When a surface Zn atom (bonded to 3 O, and to O of the adsorbate; 1.3 Å below the adsorbate-free surface's top heavy atom) beside the adsorbed product of the step O-ZnEt* + OH → O-Zn(OH)* + Et (earlier: ZnEt2 binds at O-H and loses Et as C2H6) on hydroxylated wurtzite ZnO(0001) (5.6 bridging OH/nm²) (at a coverage of 0.92/nm²) is calculated with PBEsol ΔSCF on r2SCAN+rVV10 geometries (remark: its lab check passed, but had no case like this; the slab has an unscreened polarization field; the slab's own field lowers the top's lines by roughly 0.2 eV against the substrate's; its calibration, in a metal, may not carry over; the product may have lower forms), the E_B(Zn 2p3/2) (adsorbate-free surface E_vac = 0, calibrated to one experimental line) is 1024.38 eV. When a Zn atom (in C2H5Zn; bonded to C, and to O of the surface) of the adsorbed product of the step O-H* + ZnEt2 → O-ZnEt* + C2H6 on (0001) face of beta-Si3N4 bearing 6.0 OH and 6.0 NH species per square nanometre (at a coverage of 0.67/nm²) is calculated with r2SCAN ΔSCF on r2SCAN+rVV10 geometries (remark: its lab check passed, but had no case like this; the surface is metastable, as it has a lower form; its calibration, in a metal, may not carry over; the product may have lower forms), the E_B(Zn 2p3/2) (adsorbate-free surface E_vac = 0, calibrated to one experimental line) is 1028.55 eV. We ran PBEsol ΔSCF on r2SCAN+rVV10 geometries on a Zn atom (in CH3Zn; bonded to C, and to 3 Mo of the surface) of reacted ZnMe2 (split into CH3Zn (on Mo) and CH3 (on Mo)) on adsorbate-free Mo(110) (at a coverage of 0.89/nm²) (remark: its lab check passed, but had no case like this; its calibration, in a metal, may not carry over; other products may be lower) and found that its BE(Zn 2p3/2) relative to the Fermi edge with single-line experimental calibration is 1020.95 eV.